{"formula": "transition state for the gas-phase protolysis reaction MoF5 + HI → MoF4I + HF", "case": "doublet path", "xc": "ωB97X-D3(BJ)", "imaginary frequency magnitude [1/cm]": 810, "Σq_Hirshfeld (atoms of reactant 1) [e]": -0.10, "spin density summed over the first reactant's atoms": 0.98}
{"formula": "first-order saddle point on the gas-phase addition pathway from MoOCl3 + H2O to Mo(OH)2Cl3", "case": "doublet path", "xc": "ωB97X-D3(BJ)", "imaginary frequency magnitude [1/cm]": 1528, "Σq_Hirshfeld (atoms of reactant 1) [e]": 0.03, "spin density summed over the first reactant's atoms": 0.96}
{"formula": "transition state for the gas-phase protolysis reaction MoF6 + HCl → MoClF5 + HF", "case": "singlet path", "xc": "ωB97X-D3(BJ)", "imaginary frequency magnitude [1/cm]": 578, "Σq_Hirshfeld (atoms of reactant 1) [e]": -0.03}
{"formula": "transition state of the gas-phase ligand exchange MoH2Cp2 + AlCl3 → MoHCp2Cl + AlHCl2", "case": "singlet path", "xc": "ωB97X-D3(BJ)", "imaginary frequency magnitude [1/cm]": 346, "length of the additional Mo-Al bond between the two reactants [Å]": 3.48, "Mayer bond order for the additional inter-reactant Mo-Al bond": 0.13, "Σq_Hirshfeld (atoms of reactant 1) [e]": 0.46}
{"formula": "transition state of the gas-phase protolysis MoH2Cp2 + HCOOH → MoH2(HCOO)Cp + CpH", "case": "triplet path", "xc": "ωB97X-D3(BJ)", "imaginary frequency magnitude [1/cm]": 1446, "Σq_Hirshfeld (atoms of reactant 1) [e]": 0.07, "spin density summed over the first reactant's atoms": 1.89}
{"formula": "the transition state of the gas-phase ligand exchange BCl3 + AlH(CH3)2 → BHCl2 + Al(CH3)2Cl", "case": "singlet path, step 2 of 2", "xc": "ωB97X-D3(BJ)", "imaginary frequency magnitude [1/cm]": 71, "Σq_Hirshfeld (atoms of reactant 1) [e]": -0.13}
{"formula": "the transition state of the gas-phase ligand exchange SiH2Cl2 + Al(CH3)3 → SiHCl2CH3 + AlH(CH3)2", "case": "singlet path", "xc": "ωB97X-D3(BJ)", "imaginary frequency magnitude [1/cm]": 144, "length of the additional Si-Al bond between the two reactants [Å]": 2.60, "Mayer bond order for the additional inter-reactant Si-Al bond": 0.29, "Σq_Hirshfeld (atoms of reactant 1) [e]": -0.11}
{"formula": "transition state of the gas-phase abstraction Ti(N(CH3)2)3Cp + H → Ti(CH3NCH2)(N(CH3)2)2Cp + H2", "case": "doublet path", "xc": "ωB97X-D3(BJ)", "imaginary frequency magnitude [1/cm]": 751, "Σq_Hirshfeld (atoms of reactant 1) [e]": 0.06, "spin density summed over the first reactant's atoms": 0.41}
{"formula": "transition state for the gas-phase protolysis reaction NbCl5 + H2O2 → Nb(OOH)Cl4 + HCl", "case": "singlet path", "xc": "ωB97X-D3(BJ)", "imaginary frequency magnitude [1/cm]": 679, "Σq_Hirshfeld (atoms of reactant 1) [e]": 0.05}
{"formula": "TS for the abstraction TiBr4 + CH3 → TiBr3 + CH3Br in the gas phase", "case": "doublet path", "xc": "ωB97X-D3(BJ)", "imaginary frequency magnitude [1/cm]": 561, "length of the additional Ti-C bond between the two reactants [Å]": 4.09, "Mayer bond order for the additional inter-reactant Ti-C bond": 0.15, "Σq_Hirshfeld (atoms of reactant 1) [e]": -0.08, "spin density summed over the first reactant's atoms": 0.34}
{"formula": "transition state of the gas-phase oxidative addition Ir(MeCp) + HI → IrH(MeCp)I", "case": "triplet path", "xc": "ωB97X-D3(BJ)", "imaginary frequency magnitude [1/cm]": 787, "Σq_Hirshfeld (atoms of reactant 1) [e]": -0.20, "spin density summed over the first reactant's atoms": 1.77}
{"formula": "TS for the abstraction NbCl5 + CH3 → NbCl4 + CH3Cl in the gas phase", "case": "doublet path", "xc": "ωB97X-D3(BJ)", "imaginary frequency magnitude [1/cm]": 493, "length of the additional Nb-C bond between the two reactants [Å]": 4.05, "Mayer bond order for the additional inter-reactant Nb-C bond": 0.16, "Σq_Hirshfeld (atoms of reactant 1) [e]": -0.08, "spin density summed over the first reactant's atoms": 0.31}
{"formula": "transition state of the gas-phase reaction CoCp(CO)2 + Si(CH3)(OSiH3)3 → Co(CH3)(CO)2 + Si(OSiH3)3(cyclo[CHCHCHCHCH])", "case": "triplet path; second reactant: a molecular model of a methyl; surface modeled: a low-k organosilicate", "xc": "ωB97X-D3(BJ)", "imaginary frequency magnitude [1/cm]": 131, "length of the additional Co-Si bond between the two reactants [Å]": 2.67, "Mayer bond order for the additional inter-reactant Co-Si bond": 0.23, "Σq_Hirshfeld (atoms of reactant 1) [e]": 0.28, "spin density summed over the first reactant's atoms": 1.95}
{"formula": "transition state for gas-phase abstraction from RhCl3 by atomic hydrogen to give RhCl2 and HCl", "case": "quartet path", "xc": "ωB97X-D3(BJ)", "imaginary frequency magnitude [1/cm]": 627, "length of the additional Rh-H bond between the two reactants [Å]": 1.54, "Mayer bond order for the additional inter-reactant Rh-H bond": 0.76, "Σq_Hirshfeld (atoms of reactant 1) [e]": -0.07, "spin density summed over the first reactant's atoms": 3.04}
{"formula": "transition state of the gas-phase reaction Hf(CH3O)3Cp + B(OH)(OSiH3)2 → Hf(OB(OSiH3)2)(CH3O)2Cp + CH3OH", "case": "singlet path; second reactant: a molecular model of boron's hydroxyl; surface modeled: silica", "xc": "ωB97X-D3(BJ)", "imaginary frequency magnitude [1/cm]": 832, "Σq_Hirshfeld (atoms of reactant 1) [e]": 0.16}
{"formula": "gas-phase transition state [HfI4···SiH(OSiH3)3]‡ leading to Hf(Si(OSiH3)3)I3 + HI", "case": "singlet path; second reactant: a molecular model of a hydride; surface modeled: silica", "xc": "ωB97X-D3(BJ)", "remark": "another of the model's groups binds in the highest saddle, which may lie too low", "imaginary frequency magnitude [1/cm]": 448, "length of the additional Hf-O bond between the two reactants [Å]": 2.24, "Mayer bond order for the additional inter-reactant Hf-O bond": 0.37, "Σq_Hirshfeld (atoms of reactant 1) [e]": 0.07}
{"formula": "transition state of the gas-phase reaction Hf(CH3O)(MeCp)2(CH3) + C6H5OH → Hf(OC6H5)(CH3O)(MeCp)2 + CH4", "case": "singlet path; second reactant: a molecular model of a phenolic hydroxyl; surface modeled: an oxidised carbon mask, or a resist", "xc": "ωB97X-D3(BJ)", "imaginary frequency magnitude [1/cm]": 976, "Σq_Hirshfeld (atoms of reactant 1) [e]": 0.09}
{"formula": "transition structure for CuH2Cl formation from CuCl and H2 by gas-phase oxidative addition", "case": "triplet path", "xc": "ωB97X-D3(BJ)", "imaginary frequency magnitude [1/cm]": 1332, "Σq_Hirshfeld (atoms of reactant 1) [e]": 0.16, "spin density summed over the first reactant's atoms": 1.30}
{"formula": "TS of the ligand exchange TiI4(g) + TiCl4(g) → TiClI3(g) + TiCl3I(g)", "case": "singlet path, step 1 of 2", "xc": "ωB97X-D3(BJ)", "imaginary frequency magnitude [1/cm]": 53, "Σq_Hirshfeld (atoms of reactant 1) [e]": 0.08}
{"formula": "TS of the ligand exchange MoF6(g) + BH3(g) → MoHF5(g) + BH2F(g)", "case": "singlet path", "xc": "ωB97X-D3(BJ)", "imaginary frequency magnitude [1/cm]": 214, "Σq_Hirshfeld (atoms of reactant 1) [e]": 0.18}
{"formula": "the transition state of the gas-phase silylation Rh(acac)(cod) + Si2H6 → Rh(SiH3)(cod) + SiH3OC(CH3)(CHC(CH3)(O))", "case": "singlet path, step 2 of 2; acac: acetylacetonate, cod: 1,5-cyclooctadiene", "xc": "ωB97X-D3(BJ)", "imaginary frequency magnitude [1/cm]": 142, "length of the additional Rh-Si bond between the two reactants [Å]": 2.60, "Mayer bond order for the additional inter-reactant Rh-Si bond": 0.44, "Σq_Hirshfeld (atoms of reactant 1) [e]": 0.17}
{"formula": "transition state of the gas-phase reaction Hf(CH3O)3Cp + HOSiH2OSiH2OH → Hf(OSiH2OSiH2OH)(CH3O)3 + CpH", "case": "singlet path, step 2 of 2; path: direct proton transfer from the second OH; second reactant: a molecular model of a pair of neighbouring silanols; surface modeled: silica", "xc": "ωB97X-D3(BJ)", "imaginary frequency magnitude [1/cm]": 1001, "length of the additional Hf-O bond between the two reactants [Å]": 2.25, "Mayer bond order for the additional inter-reactant Hf-O bond": 0.46, "Σq_Hirshfeld (atoms of reactant 1) [e]": 0.23}
{"formula": "first-order saddle point on the gas-phase addition pathway from MoOF4 + SiH2Cl2 to Mo(SiH2ClO)ClF4", "case": "singlet path", "xc": "ωB97X-D3(BJ)", "imaginary frequency magnitude [1/cm]": 178, "Σq_Hirshfeld (atoms of reactant 1) [e]": -0.01}
{"formula": "transition state for the gas-phase protolysis reaction Rh(CH2CHCH2)(CO)2 + N2H4 → Rh(NH2NH)(CO)2 + CH3CHCH2", "case": "singlet path", "xc": "ωB97X-D3(BJ)", "imaginary frequency magnitude [1/cm]": 1100, "Σq_Hirshfeld (atoms of reactant 1) [e]": 0.02}